{"compound": "orthorhombic Ba4Y2Cu5PdO14", "space_group": "Fmmm, #69", "method": "r2SCAN+U", "electrons per atom (filled shells, Pd 4d)": 8.3, "band centre from the Fermi level (filled shells, Pd 4d) [eV]": -3.16, "electrons per atom (filled shells, O 2p)": 5.1, "band centre from the Fermi level (filled shells, O 2p) [eV]": -2.49}
{"compound": "orthorhombic EuBeH4", "space_group": "Pnma, #62", "method": "r2SCAN", "nearest neighbours (Be–H) [Å]": 1.43, "nearest neighbours (Eu–H) [Å]": 2.40}
{"compound": "ilesite (MnSO4·4H2O)", "method": "r2SCAN+U+rVV10", "energy above hull [meV/atom]": 1, "density [g/cm³]": 2.33, "experimental value": "density 2.26 g/cm³ (monoclinic, 298 K)"}
{"compound": "tetragonal Ni12ZnSi3", "space_group": "P4/mmm, #123", "method": "r2SCAN", "electrons per atom (filled shells, Ni 3d)": 8.9, "band centre from the Fermi level (filled shells, Ni 3d) [eV]": -2.14, "electrons per atom (filled shells, Zn 3d)": 10, "band centre from the Fermi level (filled shells, Zn 3d) [eV]": -7.21, "electrons per atom (filled shells, Si 3p)": 3.0, "band centre from the Fermi level (filled shells, Si 3p) [eV]": -5.10}
{"compound": "cubic Cu3NiSe4", "space_group": "P-43m, #215", "method": "r2SCAN", "mean Bader basin volume (Cu) [Å³]": 14.2, "mean Bader basin volume (Ni) [Å³]": 13.4, "mean Bader basin volume (Se) [Å³]": 25.8}
{"compound": "La2RuAu", "space_group": "P2/m", "method": "r2SCAN", "states at the Fermi level [per eV per atom]": 0.52}
{"compound": "monoclinic ordered Hg0.5Cd0.5Te", "space_group": "Cm, #8", "method": "HSE06", "theoretical least direct gap [eV]": 0.72, "theoretical band gap with spin-orbit coupling [eV]": 0.42, "theoretical least direct gap with spin-orbit coupling [eV]": 0.42}
{"compound": "TaVWRu", "space_group": "F-43m", "method": "r2SCAN", "nearest neighbours (Ta–W) [Å]": 2.70, "nearest neighbours (V–Ru) [Å]": 2.70}
{"compound": "tetragonal Ba2AlWO6", "space_group": "I4/mmm, #139", "method": "r2SCAN+U", "nearest neighbours (W–O) [Å]": 1.92, "nearest neighbours (Al–O) [Å]": 1.96, "nearest neighbours (Ba–O) [Å]": 2.80}
{"compound": "monoclinic Pb3SeS2", "space_group": "C2/c, #15", "method": "r2SCAN+rVV10", "electron density of states mass [m_e]": 0.37, "effective density of conduction states at 300 K [per cm³]": 5.8e+18, "distance to the next conduction band [eV]": 1.00, "hole mass [m_e]": 0.16, "hole density of states mass [m_e]": 0.34, "effective density of valence states at 300 K [per cm³]": 5e+18}
{"compound": "BaV4F12", "space_group": "I4/mmm", "method": "r2SCAN+U", "formation energy [eV/atom]": -3.30}
{"compound": "triclinic K3BiO4", "space_group": "P-1, #2", "method": "r2SCAN", "bulk modulus [GPa]": 38}
{"compound": "CdZn2PBr3", "space_group": "Pm", "method": "r2SCAN+rVV10", "formation energy [eV/atom]": -0.74}
{"compound": "orthorhombic BaSrCdAsP", "space_group": "Cmc2_1, #36", "method": "r2SCAN+rVV10", "nearest neighbours (Cd–P) [Å]": 2.64, "nearest neighbours (Cd–As) [Å]": 2.84, "nearest neighbours (Sr–P) [Å]": 2.99, "nearest neighbours (Ba–P) [Å]": 3.19}
{"compound": "orthorhombic GeO2", "space_group": "Pna2_1, #33", "method": "r2SCAN", "elastic constant (C44) [GPa]": 40.0, "elastic constant (C55) [GPa]": 13.2, "elastic constant (C66) [GPa]": 25.7}
{"compound": "orthorhombic Ba3Ag4Zn4", "space_group": "Immm, #71", "method": "r2SCAN", "resistivity times mean free path along worst axis [×10⁻¹⁶ Ω m²]": 21.4}